The reaction SiHCl3(g) → SiCl3* + H* (dissociative adsorption; SiCl3 goes to the Si rest atom and H to the Si adatom) at an adatom and the nearest rest atom (bare Si and bare Si) on clean Si(111)-2×2 with adatoms (1.54 nm² cell) was studied in transition-state theory on rev-vdW-DF2//r²SCAN+rVV10 (remark: r2SCAN+rVV10 missed its lab check on barriers; a barrierless path may exist), where its lg(r/s⁻¹) per vacant site for reaction from the gas phase at 400 °C and 1 Torr equals 1.8, its lg(r/s⁻¹) per vacant site for reaction from the gas phase at 600 °C and 1 Torr equals 1.7, its lg(r/s⁻¹) per vacant site for reaction from the gas phase at 800 °C and 1 Torr equals 1.7, its lg(r/s⁻¹) per vacant site for reaction from the gas phase at 1000 °C and 1 Torr equals 1.8, its base-10 logarithm of the forward reaction rate constant (s⁻¹) from the adsorbed complex at 400 °C equals 9.5 and its base-10 logarithm of the forward reaction rate constant (s⁻¹) from the adsorbed complex at 600 °C equals 10.1.
Within HSE06 hybrid DFT, an O vacancy near the interface of amorphous HfO2 on amorphous InGa3Zn2O8 (5.5 Å into the amorphous HfO2 from interface 2, at a site bonded to 4 Hf, Fermi level at the VBM of amorphous InGa3Zn2O8, against O2 molecules) (remark: one site in one model; not checked against measurements) is found to have an E^f (q = +1) of 2.45 eV and an E^f (q = 0) of 6.13 eV.
W diffusion via vacancies in TaSi<sub>2</sub> (tantalum disilicide) (P6<sub>2</sub>22) (on Ta's site, paired with a vacancy of Ta) was studied in optB86b-vdW on r²SCAN geometries (remark: the same calculation in r2SCAN missed its lab check; a lower path may be missing), where its activation energy for diffusion with a frozen-in vacancy concentration equals 5.43 eV.
the reaction Ru(EtCp)(dmpd)* → Ru(cyclo[C(CHCH3)CHCHCHCH])(dmpd)* + H* on Ru(0001) precovered with 5.0 O per nm² (1.59 nm² cell, dmpd: 2,4-dimethylpentadienyl) was studied in harmonic transition-state theory on RPBE//rev-vdW-DF2 (remark: the barrier may be too high, as the path starts above the reactants' lowest state; any barrier to entering the layer is left out; may be too fast, as any rise to the separated fragments isn't counted), where its log10(reaction probability per collision from the gas) at 300 °C, site blocking by the layer ignored equals -18.1.
Within ωB97X-D3(BJ), gaseous AlH(OEt)⁺ (singlet, cation of: ethoxohydridoaluminium) is found to have a Hirshfeld charge of the aluminum atom of 1.06 e, a Hirshfeld charge q of the H atom bonded only to the central Al of -0.02 e and a Hirshfeld group charge q(OEt) of -0.04 e.
The jump of one solute Rh atom into a neighboring Mo vacancy in Mo (Im-3m) (2.73 Å jump with fractional vector 0.5, 0.5, 0.5) was studied in r2SCAN meta-GGA (remark: not checked against measurements), where its activation barrier for the jump equals 0.97 eV.
A Ga atom (bonded to 4 O; 3.04 Å from the defect) at interstitial H (charge +1; as a hydroxyl; nearest metals In at 2.5 Å, In at 2.7 Å, Ga at 3.0 Å, In at 3.2 Å and In at 3.3 Å) in a-In–Ga–Zn–O with cation ratio In:Ga:Zn = 1:4:1 was studied in LAK on r²SCAN geometries (remark: such values missed their lab check; a learned potential made the glass), where its ⁷¹Ga quadrupole coupling C_Q (eQV_zz/h) equals -16.6 MHz.
a free-standing (101) slab of tetragonal (P42/nmc) ZrO<sub>2</sub> with 5 cation layers (indexed on a 3.6 × 3.6 × 5.2 Å cell, with 1 H2O taken up on each face per 45 Å² cell) was studied in r²SCAN on r²SCAN+rVV10 geometries (remark: the same calculation in r2SCAN+rVV10 missed its lab check), where its surface energy σ (mean of both faces, relative to the crystal and free H2O at 0 K) equals 0.7 J m-2 and its ΔE<sub>ads</sub> per H<sub>2</sub>O vs. the bare slab (exothermic if negative) equals -1.616 eV.
a single Cu adatom at an A step (with a square microfacet) of Rh(111) was studied in transition-state theory on r²SCAN+rVV10 with PBEsol's prefactor (remark: this method missed its lab check on barriers; the slab's magnetism may be an artefact), where its step-down hop rate per path at 25 °C equals 63000 s⁻¹, its step-down hop rate per path at 100 °C equals 2e+06 s⁻¹, its step-down hop rate per path at 250 °C equals 1.1e+08 s⁻¹ and its step-down hop rate per path at 400 °C equals 9.7e+08 s⁻¹.
Within r2SCAN meta-GGA, a Ti dopant on a W site in WSi<sub>2</sub> (tungsten silicide) (I4/mmm) (remark: not checked against measurements) is found to have a relative formation energy of Ti (most stable site = 0) under extreme W-rich conditions, at which a native defect forms at no energy cost of 2.67 eV, a relative formation energy of Ti (most stable site = 0) under extreme Si-rich conditions, at which a native defect forms at no energy cost of 0.00 eV and a formation energy above that of the most favorable Ti site, for chemical potentials at the middle of their allowed range of 0.00 eV.
Within HSE06-D3(BJ)//r²SCAN+rVV10, the reaction O-H* + Ru(cymene)(chd) → O-Ru(cymene)(chd·H)* (Ru(cymene)(chd) = (1,3-cyclohexadiene)(p-cymene)ruthenium) on amorphous SiO<sub>2</sub> surface bearing 4.1 OH groups per nm² (1.45 nm² cell) (remark: not checked against measurements; one patch of a glass that a learned potential made; the slab has a lower form) is found to have a ΔE<sub>r</sub> for forming the adsorbed products from the non-interacting reactants of -1.16 eV.
Within r²SCAN+rVV10, polar orthorhombic HfO<sub>2</sub> (space group Pca2_1) with 6.25% of the cations replaced by Lu and 6.25% by Nb (stress-free, one quasi-random Hf28Lu2Nb2O64 cell, uniform polarization reversal with oxygen crossing the cation planes, through Pbcm) is found to have a volume per cation site (TS) of 32.39 Å³ and a calculated bandgap (at the transition state) of 3.7 eV.